Crystal	Symmetry	System	Theory	Result
Zr2MoPd	#123	keeping the Ti2MoPd lattice	r2SCAN	density of electronic states g(E) within roughly 0.2 eV on either side of the Fermi level 0.489 states/eV per atom; avg. Fermi velocity vF 3.878 10⁵ m/s
V6RuMo	#38	-	HSE06	density of electronic states g(E) within roughly 0.2 eV on either side of the Fermi level 0.836 states/eV per atom
WPt5	#189	at p = 4.5 GPa	r²SCAN+SOC	density of electronic states g(E) within roughly 0.2 eV on either side of the Fermi level 0.981 states/eV per atom
ordered Si0.5Sn0.5	#38	-	PBEsol	density of electronic states g(E) within roughly 0.2 eV on either side of the Fermi level 0.101 states/eV per atom